{"compound": "alpha-manganese arsenide", "space_group": "P63/mmc", "method": "r2SCAN", "in-plane strain for the best match to the Si(111) substrate without symmetry breaking [%]": 2.7, "minimum matching area on Si(111) within 2% lattice mismatch [Å²]": 154, "epitaxial strain on Si(111) (best simple symmetry-preserving lattice match) [%]": 2.7, "misfit strain for the best simple lattice match to Si(111) [%]": 2.7}
{"compound": "Ag6Mo2O7ClF3", "space_group": "P3m1", "method": "r2SCAN", "in-plane strain for the best match to the Si(111) substrate without symmetry breaking [%]": 3.4, "epitaxial strain on Si(111) (best simple symmetry-preserving lattice match) [%]": 3.4, "misfit strain for the best simple lattice match to Si(111) [%]": 3.4}
{"compound": "Co5Si2", "space_group": "R-3m", "method": "r2SCAN", "in-plane strain for the best match to the Si(111) substrate without symmetry breaking [%]": 1.5, "minimum matching area on Si(111) within 2% lattice mismatch [Å²]": 13, "epitaxial strain on Si(111) (best simple symmetry-preserving lattice match) [%]": 1.5, "misfit strain for the best simple lattice match to Si(111) [%]": 1.5}
{"compound": "K6MoO3(SO4)F4", "space_group": "P3m1", "method": "r2SCAN", "in-plane strain for the best match to the Si(111) substrate without symmetry breaking [%]": 0.6, "minimum matching area on Si(111) within 2% lattice mismatch [Å²]": 51, "epitaxial strain on Si(111) (best simple symmetry-preserving lattice match) [%]": 0.6, "misfit strain for the best simple lattice match to Si(111) [%]": 0.6}